Simulation summary

Within r2SCAN+rVV10, the etch step (*O)SiF3 + *Si-F → *O-*Si + SiF4(g) (SiF4 leaving, with a neighbour's F; once the site has reacted with 1 HF) on low-quartz SiO₂ (0001) surface capped with F at 9.7 atoms per nm² (cell area 1.44 nm²) (remark: this method missed its lab check on desorption; a better way to the gas may need less) is found to have a desorption energy E_des of the volatile product of 0.43 eV.